Simulation summary

Ti4IrCu (P4/mmm), (110) surface, 8.5 Å film
functional: PBEsol
theoretical band gap: 0.00 eV

ordered ZrBr1.5Cl0.5I2 (P1, #1)
functional: rev-vdW-DF2
formation energy: -1.51 eV per atom

Al6CuNi2Rh3 (C2/m, #12), (001) face, 6.2 Å film
functional: HSE06
remark: doubtful: it includes the strain energy of another functional's geometry
surface energy: 1.73 J/m²

CdAl2Te4 (P-42m), Zn substituting for Al, 1 in 8
functional: LDA
remark: doubtful: it includes the strain energy of another functional's geometry
substitution energy: 0.91 eV

SnPt2Y2 (P4/mbm, #127), (100) face, 3.8 Å film
functional: N12
work function: 3.10 eV

A15 Cr3Rh (Pm-3n), V substituting for Cr, 1 in 24
functional: r2SCAN
remark: doubtful: it includes the strain energy of another functional's geometry
substitution energy: -3.68 eV

Ce3UB3C5 (Pmm2)
functional: SevenNet-0 (machine-learned potential)
volume: 12.7 Å³ per atom

LaY2ScO6 (Cm)
functional: PBEsol
formation energy: -3.51 eV per atom

stannite CdCu2GeTe4, As-for-Te substitution, 1 in 16
functional: PET-OMAD-S (machine-learned potential)
substitution energy: 0.45 eV

CuZnO2 (P4/mmm, #123)
functional: SevenNet-l3i5 (machine-learned potential)
bulk modulus: 168 GPa

RhNb3 (P4/mmm, #123), neutral Nb-on-Rh antisite defect, 32-atom cell
functional: HSE06
density of states within about 0.4 eV of the Fermi level: 0.630 states/eV per atom

MnAt2 (C2/m, #12), neutral Mn-on-At antisite defect, 36-atom cell, Mn-rich
functional: LDA
remark: doubtful: it includes the strain energy of another functional's geometry
formation energy: 4.42 eV